DFT results

Formula & Symmetry & Case & Method & Remark & Result \\
\hline
monoclinic NaGaSe2O8 & C2/m, monoclinic & - & HSE12s & doubtful & hole effective mass mh* harmonically averaged over directions 1.921 m_0 \\
rhombohedral NaScS2 & R3m, rhombohedral & - & DFT-LDA & doubtful: it includes the strain energy of another functional's geometry & formation energy -1.86 eV atom⁻¹ \\
hexagonal niobium monocarbide & P-6m2, hexagonal & - & DFT-LDA & - & DOS within ~0.2 eV of EF 0.788 states/eV per atom; average Fermi velocity 3.777 10⁵ m/s \\
Ti4WRu3 & P4/mmm & - & GGA-PBEsol & - & electrical resistivity at 300 K 10.9 micro-ohm cm \\
rhombohedral Zr3N2 & R-3m, rhombohedral & [1-100] axis strained uniaxially by +2.4% & PET-MAD-S 1.6 (machine-learned potential) & without LO-TO splitting & highest phonon wavenumber at q = 0 (without LO–TO splitting) 460 cm-1 \\
MgLaYAl & F-43m & - & N12-SX & - & calculated E_gap 0.00 eV \\
hexagonal BaCu3B2 & P6/mmm, hexagonal & - & PET-MAD-S 1.6 (machine-learned potential) & - & elastic stiffness c44 47.28 GPa; ν_VRH 0.328; polycrystalline P-wave velocity 4.902 km/s; transverse sound velocity vt of the polycrystalline aggregate 2.480 km/s; elastic Debye temperature θD 346.4 K \\
tetragonal GaSb2O4Br & P4/mmm, tetragonal & in the unit cell of InSb2O4Br & TASK & - & E_onset (α = 10 μm⁻¹) 3.798 eV; R at 589 nm 15.99 %; refractive index at 589 nm 2.332; extinction coefficient κ (λ = 589 nm) 0.000; refractive index at 193 nm 2.973; extinction coefficient κ (λ = 193 nm) 1.907 \\